Calculated properties

Compound & Symmetry & System & Theory & Remark & Result \\
\hline
dipolar dissociation (DD) channel e⁻ + Al(SiCl3)Cl2 → Cl⁻ + [Al(SiCl3)Cl]⁺ + e⁻ (gas phase) & - & - & B2GP-PLYP-D3(BJ)//ωB97X-D3(BJ) & not checked against measurements & 0 K thermochemical threshold energy 8.50 eV \\
Co & P63/mmc & interstitial N, ferromagnetic, under 1 bar each of NH3 and H2, if no compound forms & RPBE & this method missed its lab check on heats of solution & log₁₀ c_eq (dissolved N atoms per host atom, T = 100 °C) -17.6; log₁₀ c_eq (dissolved N atoms per host atom, T = 400 °C) -9.2; log₁₀ c_eq (dissolved N atoms per host atom, T = 800 °C) -5.1 \\
a-InGaZnO4 surface, OH coverage 6.9 nm⁻² & - & reaction O-H* + Ti(NMe2)4 → O-Ti(NMe2)3* + HNMe2 (first ligand exchange), 1.16 nm² slab cell & RPBE//r²SCAN+rVV10 & r2SCAN+rVV10 missed its lab check on barriers; a barrierless path may exist; one patch of a glass that a learned potential made; other bonds change too & E_a from the start of the path 0.03 eV; ΔE‡ measured from the infinitely separated reactants 0.44 eV; reverse reaction barrier relative to the adsorbed product state 0.53 eV; ΔE‡_overall, largest rise from any state to a subsequent one, desorption step included 0.44 eV \\
HfO2 & Pca21 & interstitial Si, with the pure elements as reservoirs & hybrid DFT (HSE06) & a lower state may be missing; not checked against measurements & defect formation energy at mid-gap 2.17 eV; most stable charge state with the Fermi level at midgap 4 e; formation energy at the VBM for charge state +4 -9.97 eV; formation energy at the VBM for charge state +2 -2.24 eV; formation energy at the VBM for charge state 0 6.77 eV; formation energy at the VBM for charge state -2 16.77 eV \\
non-crystalline In–Ga–Zn oxide with [In]:[Ga]:[Zn] = 5:1:3 & - & O atom (bonded to 2 In and 1 Ga; 3.85 Å from the defect) at interstitial H (charge -1; as a hydroxyl; nearest metals Zn at 2.4 Å, Ga at 2.5 Å, In at 2.6 Å, In at 2.7 Å and In at 2.8 Å) & DFT (r2SCAN) & not checked against measurements; a learned potential made the glass; metals trap two of the electrons, and in HSE06 such forms are almost never as stable as charge +1; without the cell's charged background, about 0.2 eV higher per unit of positive charge; with the core hole its sign may differ & O 1s binding energy shift in the initial-state approximation, relative to the O mean in the pristine film -0.16 eV; O 1s BE shift (initial state only, same atom, defective minus pristine) 0.08 eV \\
dissociation of adsorbed SiH2CH3 into adsorbed SiHCH3 and H on Cu(111) & - & - & harmonic transition-state theory on r²SCAN+rVV10//rev-vdW-DF2 & the same calculation in rev-vdW-DF2 missed its lab check on barriers & 200 °C forward rate constant, log10(k/s⁻¹) 10.6; 300 °C forward rate constant, log10(k/s⁻¹) 11.0; 400 °C forward rate constant, log10(k/s⁻¹) 11.3; base-10 logarithm of the per-site reverse rate constant in s⁻¹ at 300 °C and unit coverages 10.8 \\
Mo(110) with 0.9 F/nm² on the terrace & - & etch step *MoO + *F → MoOF(g) (the Mo is an adatom, and takes F from the terrace), lateral cell area of 1.12 nm² & transition-state theory on rev-vdW-DF2//r²SCAN+rVV10 & not checked against measurements; a higher saddle may lie on the way; the products lie above the transition state & log10 of the rate constant for crossing the barrier (in s⁻¹) at 25 °C 8.7; log10 of the rate constant for crossing the barrier (in s⁻¹) at 250 °C 10.5; log10 of the rate constant for crossing the barrier (in s⁻¹) at 600 °C 11.5 \\
diamond cubic elemental silicon & - & C_i-N_Si associate, charge -1, C1 symmetry, local vibrational mode: the 2nd highest of 5 & DFT (r2SCAN) & - & fraction of the mode's kinetic energy localized on the defect's N atom 0.70; fraction of the mode's kinetic energy on a Si atom 1.75 Å from the defect's N atom 0.15; fraction of the mode's kinetic energy on a Si atom 1.78 Å from the defect's N atom 0.08; fraction of the mode's kinetic energy localized on the defect's C atom 0.05; angle between ⟨111⟩ and the displacement of the defect N atom 23 degrees \\
trigonal tellurium & - & Se_Te center & DD-RSH-CAM & this method missed its lab check & only thermodynamically stable charge state 0.00 e \\
F2 adsorbed on a free monolayer of MoS2, with one top S in 16 missing & - & coverage 0.72 per nm², reacted: split into 2 × F (on Mo), 1 F-F bond opened & rev-vdW-DF2//r²SCAN+rVV10 & not checked against measurements & reaction energy for chemisorption from the gas, with reaction at the surface (negative = exothermic) -4.74 eV \\
bare (0001)-oriented ruthenium surface & - & B atom (in B2H5; bonded to 3 H and B, and to 3 Ru of the surface) of reacted B2H6 (split into B2H5 (on Ru) and H (on Ru)), θ = 0.99 nm⁻² & RPBE ΔSCF on r²SCAN+rVV10 geometries & not checked against measurements; other products may be lower & ΔBE(B 1s) vs. B bonded to 4 H and B in B2H6(g) after adding Φ of the adsorbate-free surface -2.74 eV \\
methylated amorphous SiO2 (a model of SiOCH), with 2.8 Si-CH3 and 1.4 OH per nm² & - & reaction [C2H3O2]* + MoO2Cl2 → Cl* + [C2H3O2]MoO2Cl at a full inhibitor layer of acetic acid (bound by AcOH + OH* → C2H3O2* + H2O; 0.7 per nm²), 1.45 nm² cell, gas at 10 Pa & transition-state theory on HSE06-D3(BJ)//r²SCAN+rVV10 & not checked against measurements; an unconfirmed saddle; one patch of a glass that a learned potential made; the slab may have a lower form; with estimated vibrations & log10 of the first-order rate constant for reaction of the adsorbed species, in s⁻¹, at 400 °C 2.4 \\
ZrO2 with the monoclinic P21/c structure, Zn acceptors on 9.38% of the cation sublattice, O-site vacancies (4.69%) providing charge compensation & - & fully relaxed, single Zr29Zn3O61 SQS & r²SCAN+rVV10 & - & mean Born charge of zinc 2.47 e; mean Born charge of zirconium 5.21 e; mean Born charge of oxygen -2.60 e \\
non-crystalline In–Ga–Zn oxide with [In]:[Ga]:[Zn] = 1:3:2 & - & O atom (bonded to 1 Ga and 2 Zn; 2.69 Å from the defect) at interstitial H (charge -1; as a hydroxyl; nearest metals Ga at 2.3 Å, Zn at 2.5 Å, Ga at 2.8 Å, Zn at 2.8 Å and Ga at 2.9 Å) & DFT (r2SCAN) & such values missed their lab check; a learned potential made the glass; metals trap two of the electrons, and in HSE06 such forms are almost never as stable as charge +1 & oxygen-17 quadrupolar coupling C_Q 5.83 MHz; quadrupolar asymmetry parameter η_Q 0.52 \\
freestanding (001)-oriented monoclinic Hf0.5Zr0.5O2 (P21/c) thin film with a thickness of 4 cation layers & - & 27 Å² in-plane cell with alternate Hf and Zr layers, 2 O replaced by 2 × 2 F at each of the two surfaces & r²SCAN+rVV10 & the same calculation in HSE06 missed its lab check; the k-mesh can miss a band edge & ionization energy from the bulk VBM at the surface with the higher vacuum level 9.48 eV; ionisation potential from the bulk valence band maximum at the lower-vacuum-level face 9.43 eV \\
elementary step Ta(CH3)4Cl(ads) + H(ads) → Ta(CH3)3Cl(ads) + CH4(ads) on the Al-terminated (110) surface of Al3Ta & - & - & r²SCAN+rVV10//rev-vdW-DF2 & the same calculation in rev-vdW-DF2 missed its lab check; a lower path, on which other bonds change too, may exist; a lower minimum lies just before the saddle & E_act vs. separately adsorbed reactants 0.58 eV \\
bare W(110) & - & inhibitor layer of N,N-dimethylaniline (bound by PhNMe2 → C8H10N* + ½ H2), 1.48 nm² cell & optB88-vdW//r²SCAN+rVV10 & r2SCAN+rVV10 missed its lab check on layers' densities and losses & ΔE_rxn per added molecule, 0 → 0.7 nm⁻² -2.69 eV; ΔE_rxn per added molecule, 0.7 → 1.3 nm⁻² -2.53 eV; ΔE_rxn per added molecule, 1.3 → 2 nm⁻² -1.96 eV \\
otherwise H-covered Si(001)-2×1 with rebonded SB steps & - & reaction Br* + H* → HBr(g) (recombinative desorption) at the two atoms of the upper terrace's last dimer (Ge-Br and Ge-H), 4.73 nm² cell & RPBE//r²SCAN+rVV10 & r2SCAN+rVV10 missed its lab check on barriers; a lower path may exist; the saddle may be that of another motion & ΔE‡ 1.73 eV; reverse reaction barrier relative to the adsorbed product state 0.00 eV; ΔE‡_overall, largest rise from any state to a subsequent one, desorption step included 1.73 eV \\
gas-phase dissociative ionization e⁻ + Al(OMe)2 → Al(OMe) + OCH3⁺ (rearranged) + 2 e⁻ & - & - & CCSD(T)//ωB97X-D3(BJ) & not checked against measurements & 0 K thermochemical threshold energy 9.88 eV \\
gaseous Al(OMe)3 & - & name: trimethoxoaluminium & ωB97X-D3(BJ) & - & zero-point vibrational energy 3.464 eV \\
polar orthorhombic (Pca21) ZrO2 with Sr on 3.12% of the cation sites and compensating vacancies on 1.56% of the O sites & - & (001) film at 0% biaxial strain, one quasi-random Zr31SrO63 cell, single domain, axis 1 the long one and 3 along the polarization as counted from fluorite & DFT (LDA) & not checked against measurements & stiffness matrix element C44 83 GPa; stiffness matrix element C55 85 GPa; stiffness matrix element C66 116 GPa \\
amorphous Si3N4 surface with 4.3 NH2 nm⁻² and 4.3 NH nm⁻² & - & bis(dimethylamino)dimethylsilane adsorbed, 1.16 nm² slab cell, gas phase at 10 Pa & transition-state theory on r²SCAN+rVV10 & not checked against measurements; one patch of a glass that a learned potential made; the slab has a lower form & common logarithm of the fraction of sites occupied by the intact molecule at equilibrium at 250 °C, disregarding reactions -7.8 \\
Ga2PtLi & Fm-3m, No. 225 & - & RPBE + Boltzmann transport with electron-phonon scattering & the same calculation in r2SCAN missed its lab check on Hall coefficients for a constant mean free path & initial slope dρ_H/dB of the ordinary Hall resistivity at 295 K (negative if electron-like) 1.32 ×10⁻¹⁰ m³/C; Hall mobility limited by electron-phonon scattering at T = 295 K 12 cm²/(V s) \\
solid Ta(dmamp)2(NtBu)Cl & - & molecular crystal, sp. gr. P21/c, Z(primitive) = 4 & rev-vdW-DF2 & - & ρ_calc 1.619 g/cm3; lattice parameter along the unique axis 13.099 angstrom \\